## gaseous Mo(C6H6)(CO)3, from the crystal with space group P21/m, 2 formula units per primitive cell
rev-vdW-DF2 results
lowest harmonic vibrational frequency: 10 cm-1

## (0001)-oriented β-Si$_{3}$N$_{4}$ with 6.0 NH$_{2}$ and 6.0 NH surface species per nm², band of the antisymmetric N-C stretch of CH3 bonded to N (mixed with the rock of CH3 bonded to N; 2 modes per cell) at the reacting site after the step N-H* + HfCp(NMe2)3 → N-Hf(C5H5)(NMe2)2* + HNMe2, 1.5 nm² cell
r²SCAN+rVV10 results
remark: the product may have lower forms
average length of the stretching bonds: 1.451 angstrom
longitudinal interatomic force constant (Cartesian IFC) of the bond: 20.0 eV/Å²
portion of the band attributable to the stated motion: 64 %